{"compound": "intermetallic VRuPtAu", "space_group": "Pmmm, No. 47", "method": "r2SCAN", "remark": "doubtful", "D(E) averaged from about 0.4 eV below to about 0.4 eV above EF [states/eV per atom]": 0.774, "spin polarization around the Fermi energy [%]": 65.31, "highest phonon frequency at q = 0 for the cell used in the calculation [cm^-1]": 228.7, "largest local magnetic moment (spin contribution) [μB]": 1.700}